amorphous InGaO_x (In/Ga = 1/5), O atom (bonded to 1 In and 2 Ga; 3.67 Å from the defect) at interstitial H (charge +1; as a hydroxyl; nearest metals Ga at 2.3 Å, Ga at 2.5 Å, Ga at 2.6 Å, Ga at 2.7 Å and Ga at 2.9 Å) by HSE06 on r2SCAN geometries (remark: such values missed their lab check; a learned potential made the glass; the sign means little, as η is near 1) -> quadrupole coupling C_Q of ¹⁷O 5.88 MHz
amorphous In-Ga-Zn-O (In:Ga:Zn = 3:1:2), O atom (bonded to 1 In, 2 Ga and 1 Zn; 3.89 Å from the defect) at interstitial H (charge +1; as a hydroxyl; nearest metals In at 2.5 Å, Ga at 2.5 Å, In at 2.6 Å, In at 2.7 Å and Zn at 2.8 Å) by HSE06 on r2SCAN geometries (remark: such values missed their lab check; a learned potential made the glass) -> quadrupole coupling C_Q of ¹⁷O 3.11 MHz
amorphous In-Ga-Zn-O (In:Ga:Zn = 10:1:1), O atom (bonded to 3 In and 1 Zn; 2.44 Å from the defect) at an O vacancy (charge +2; the missing O was bonded to 3 In and 1 Zn; nearest metals In at 2.0 Å, Zn at 2.2 Å, In at 2.2 Å, In at 2.9 Å and Zn at 3.1 Å) by r²SCAN (remark: such values missed their lab check; a learned potential made the glass; includes a lasting rearrangement of the glass) -> quadrupole coupling C_Q of ¹⁷O -2.50 MHz, field-gradient asymmetry η 0.74
amorphous InZnO_x (In/Zn = 5/1), O atom (bonded to 3 In and 1 Zn; 3.33 Å from the defect) at an O vacancy (charge +2; the missing O was bonded to 3 In; nearest metals In at 2.5 Å, In at 2.6 Å, In at 2.6 Å, In at 3.4 Å and In at 3.4 Å) by LAK on r2SCAN geometries (remark: such values missed their lab check; a learned potential made the glass) -> quadrupole coupling C_Q of ¹⁷O -2.20 MHz
Ga2O3 in the amorphous phase, O atom (bonded to 3 Ga at 1.85 to 1.95 Å) (the 2nd highest in coupling of 4 such), quenched, defect-free, sample ID 7 by LAK on r2SCAN geometries (remark: such values missed their lab check; a learned potential made the glass) -> quadrupole coupling C_Q of ¹⁷O 5.06 MHz
amorphous Ga-Zn oxide (Ga:Zn = 1:1), O atom (bonded to 1 Ga and 3 Zn; 3.27 Å from the defect) at an O vacancy (charge 0; the missing O was bonded to 1 Ga and 2 Zn; nearest metals Zn at 1.4 Å, Ga at 1.7 Å, Zn at 1.9 Å, Ga at 3.1 Å and Ga at 3.4 Å) by HSE06 on r2SCAN geometries (remark: such values missed their lab check; a learned potential made the glass) -> quadrupole coupling C_Q of ¹⁷O 1.89 MHz
amorphous GaZnO_x (Ga/Zn = 2/1), O atom (bonded to 3 Ga and 1 Zn at 1.95 to 2.09 Å), quenched, defect-free, sample ID 5 by LAK on r2SCAN geometries (remark: such values missed their lab check; a learned potential made the glass) -> quadrupole coupling C_Q of ¹⁷O 1.79 MHz
amorphous InGaO_x (In/Ga = 1/2), O atom (bonded to 2 In and 1 Ga; 3.34 Å from the defect) at an O vacancy (charge 0; the missing O was bonded to 3 Ga; nearest metals Ga at 1.5 Å, Ga at 1.6 Å, Ga at 2.6 Å, In at 3.1 Å and Ga at 3.4 Å) by LAK on r2SCAN geometries (remark: such values missed their lab check; a learned potential made the glass) -> quadrupole coupling C_Q of ¹⁷O 4.59 MHz
amorphous Ga-Zn oxide (Ga:Zn = 1:5), O atom (bonded to 1 Ga and 3 Zn; 2.98 Å from the defect) at interstitial H (charge +1; as a hydroxyl; nearest metals Zn at 2.3 Å, Zn at 2.3 Å, Zn at 2.5 Å, Zn at 2.6 Å and Zn at 2.6 Å) by r²SCAN (remark: such values missed their lab check; a learned potential made the glass) -> quadrupole coupling C_Q of ¹⁷O 2.83 MHz, field-gradient asymmetry η 0.59
amorphous In-Ga-Zn oxide (In:Ga:Zn = 1:3:6), O atom (bonded to 2 Ga and 1 Zn at 1.86 to 1.90 Å), defect-free, quenched sample 5 by LAK on r2SCAN geometries (remark: such values missed their lab check; a learned potential made the glass) -> quadrupole coupling C_Q of ¹⁷O 4.55 MHz
amorphous In-Ga oxide (In:Ga = 3:1), O atom (bonded to 2 In and 2 Ga; 3.74 Å from the defect) at interstitial H (charge -1; as a hydroxyl; nearest metals In at 2.4 Å, Ga at 2.6 Å, In at 2.6 Å, In at 2.7 Å and In at 2.8 Å) by HSE06 on r2SCAN geometries (remark: such values missed their lab check; a learned potential made the glass; it may ionize in a larger cell; metals trap two of the electrons, and in HSE06 such forms are almost never as stable as charge +1) -> quadrupole coupling C_Q of ¹⁷O -4.21 MHz
amorphous In-Ga-Zn-O (In:Ga:Zn = 2:1:3), O atom (bonded to 1 In, 2 Ga and 1 Zn at 1.89 to 2.32 Å), quenched, defect-free, sample ID 3 by LAK on r2SCAN geometries (remark: such values missed their lab check; a learned potential made the glass) -> quadrupole coupling C_Q of ¹⁷O -1.73 MHz